Simulation summary

Crystal; Symmetry; System; Functional; Remark; Result
reconstructed α-cristobalite SiO2(101) bearing NH2, after substitution of 1.2 NH2/nm² by F; -; reaction NH2(surface) + 1/2 F2(g) → F(surface) + 1/2 N2(g) + H2(g), lateral cell area of 1.63 nm²; rev-vdW-DF2//r2SCAN+rVV10; "not checked against measurements; the surface is metastable, as it has a lower form"; coverage-averaged reaction energy, 0 → this coverage -2.64 eV
ordered Hf0.5Zr0.5O2; Pc; pair made of a substitutional aluminum impurity at the hafnium site and a substitutional tungsten impurity at the hafnium site, polar orthorhombic phase, Hf and Zr in alternate (001) planes, charge -2, spin 3/2, about C1 symmetry, nucleus: O with 1 Zr at 2.11 Å, 1 W at 2.13 Å and 1 Hf at 2.14 Å, 2.13 Å from the atom with the most spin; DFT-HSE06; the sign means little, as η is near 1; "¹⁷O NQCC -2.12 MHz; η 0.97"
Si(100)-(2×1), with one Cl on each dimer atom; -; etch step (*Si)2(*SiCl)SiCl + Cl(g) → (*Si)(*SiCl)SiCl2 + *Si• (Cl• breaking the Si-Si back bond), 1.18 nm² cell; HSE06-D3(BJ)//r2SCAN+rVV10; "not checked against measurements; without the halogen atom's spin-orbit coupling"; E_ads before reaction (negative = bound) -0.15 eV
C; Fd-3m; Ni on C's site, charge 0, spin 1, about C3v symmetry, nucleus: C with 4 C at 1.51 to 1.55 Å, 2.61 Å from the atom with the most spin, mean of 3 alike; DD-PBE0 on HSE06 geometries; -; "isotropic ¹³C hyperfine coupling constant 3.70 MHz; dipolar ¹³C hyperfine coupling constant T (A∥ = a_iso + 2T) 0.88 MHz; local spin population from Voronoi analysis 0.010 electrons"